Simulation summary

compound & symmetry & system & functional & remark & result \\
\hline
Pb2SnRuO6 & P4/mmm & at 9 GPa & r²SCAN & - & density of states within about 0.2 eV of the Fermi level 0.184 states/eV per atom; spin polarisation near the Fermi level -82.73 % \\
Ge2Pb3C3Sn2 & P3m1 & - & LDA & - & density of states within about 0.2 eV of the Fermi level 0.220 states/eV per atom \\
Co6TiMgC2 & P4/mmm & +1% strain applied along the [100] axis & PBE & doubtful: the average over energy may be far from the value at the Fermi level itself, and can even change the other way & density of states within about 0.2 eV of the Fermi level 0.444 states/eV per atom \\
YMo$_4$N$_5$ & P4/mmm, tetragonal & ε_[001] = +3%, uniaxial & LAK & - & density of states within about 0.2 eV of the Fermi level 0.740 states/eV per atom \\
Hf2ZrC3 & I4/mmm & on the lattice of Hf2TaC3 & PBE & - & density of states within about 0.2 eV of the Fermi level 0.135 states/eV per atom; Drude plasma energy (mean over directions) 3.151 eV; Drude plasma energy (in the basal plane) 3.158 eV; Drude plasma energy (along c) 3.137 eV; resistivity times mean free path, ρλ (mean over directions) 32.39 10⁻¹⁶ Ω m²; resistivity times mean free path, ρλ (in the basal plane) 32.35 10⁻¹⁶ Ω m² \\
Cd2C & Fm-3m & - & PBEsol+D3 & - & density of states within about 0.2 eV of the Fermi level 0.119 states/eV per atom \\
LiDyPd$_4$ & F$\bar{4}$3m, cubic & biaxially strained by -2.25% in the (001) plane & PBEsol & - & density of states within about 0.2 eV of the Fermi level 3.214 states/eV per atom; spin polarisation near the Fermi level -81.79 %; largest spin moment on one atom 4.665 μB; energy relative to the unstrained cell 8.481 meV/atom; mean in-plane stress, positive in tension -3.928 GPa \\
HfTaSe$_4$ & - & sheet, -2% equibiaxial in-plane strain & PBE & - & density of states within about 0.2 eV of the Fermi level 0.349 states/eV per atom; energy relative to the unstrained cell 9.838 meV/atom; mean in-plane stress, positive in tension -1.971 N/m \\
B1 NbC & - & - & rSCAN & - & density of states within about 0.2 eV of the Fermi level 0.350 states/eV per atom; mean Fermi velocity 8.485 10⁵ m/s \\
Sn$_2$BiNbO$_6$ & P4/mmm, tetragonal & - & PBEsol & - & density of states within about 0.2 eV of the Fermi level 0.252 states/eV per atom \\
AgSbSe$_2$ & P4/mmm, tetragonal & ε_[110] = +0.75%, uniaxial & PBEsol & - & density of states within about 0.2 eV of the Fermi level 0.273 states/eV per atom; mean Fermi velocity 4.435 10⁵ m/s; energy relative to the unstrained cell 0.381 meV/atom; uniaxial stress, positive in tension 0.820 GPa \\
Sr2TiRuO6 & P4/mmm & +3% biaxial strain in the (001) plane, other dimensions held & optB88-vdW & - & density of states within about 0.2 eV of the Fermi level 0.383 states/eV per atom; energy relative to the unstrained cell 26.19 meV/atom; mean in-plane stress, positive in tension 10.62 GPa \\
CoAu$_2$Cu$_3$ & P2/m, monoclinic & - & PBE & - & density of states within about 0.2 eV of the Fermi level 0.598 states/eV per atom; spin polarisation near the Fermi level -52.24 %; largest spin moment on one atom 1.653 μB \\
Ti2NbCu3 & P3m1 & - & r2SCAN+SOC & - & density of states within about 0.2 eV of the Fermi level 0.976 states/eV per atom \\
In$_2$B$_3$N$_3$As$_2$ & Cm, monoclinic & under an applied pressure of 5 GPa & PBEsol & - & density of states within about 0.2 eV of the Fermi level 0.153 states/eV per atom \\
L12 Pt3Ag & Pm-3m & - & LAK & - & density of states within about 0.2 eV of the Fermi level 0.935 states/eV per atom; mean Fermi velocity 4.086 10⁵ m/s \\